formula  symmetry  theory  remark  vL (polycrystal) [km s⁻¹]  aggregate shear-wave velocity VS [km s⁻¹]  Debye temperature from elastic constants [K]
RhNiCu2  I-4m2  DFT-r2SCAN  -  5.381  2.638  386.0
InAlGa3BP6  Cm, monoclinic  MACE-MPA-0 (machine-learned potential)  -  5.962  3.230  393.7
Rb2LiCdF6  Fm-3m, cubic  DFT-PBEsol  -  3.908  2.062  279.5
ordered AlP0.4As0.4Sb0.2  Cm, monoclinic  DFT-PBEsol  -  6.067  3.393  395.8
In2Ga6AsPSb6  Imm2  PET-OMAD-S (machine-learned potential)  -  3.925  2.155  235.5
RuPtZnAl  F-43m, cubic  PET-MAD-S 1.6 (machine-learned potential)  -  5.276  2.948  409.7
NiPdAuZn  Pmmm, orthorhombic  HISS  doubtful: the cell isn't fully relaxed  4.327  2.294  312.7
RuRhFe2P4  Pm, monoclinic  DFT-PBEsol  -  7.121  3.900  563.0